Simulation summary

Formula & Space group & Case & Theory & Result \\
\hline
Ba2InPaO6 & R-3 & K dopant on a Ba site & the study of a defect (r2SCAN, against HSE06's band edges) & ΔH_f of the defect at E_F = E_VBM + E_g/2 in its most favorable growth limit -0.71 eV \\
Sc15N17(112) & P4/mmm & - & r2SCAN+rVV10 & surface formation energy 1.49 J/m^2 \\
MgCr3N4(310) & Pm-3m & - & r2SCAN & surface formation energy 1.85 J/m^2 \\
MnAs2O4 & P21/c & - & r2SCAN+U+rVV10 & magnetic moment per atom 0.00 μ_B/atom \\
Co2NiPt3(0001) & P-3m1 & slab: large & r2SCAN & E_ads(O) from r2SCAN 1.72 eV \\
Th2Ir2Pt4Ga & R-3m & - & r2SCAN & cell volume per atom 18.6 Å³/atom \\
AlTi2VO6 & R3 & - & r2SCAN & modulus of rigidity 102 GPa; elastic modulus 266 GPa \\
double perovskite LiLa2TaO6 & - & - & HSE06 & computed minimum direct band gap 5.68 eV; computed band gap including spin-orbit coupling 5.63 eV; density ρ 7.20 g/cm3; formation energy with respect to competing phases 9 meV/atom \\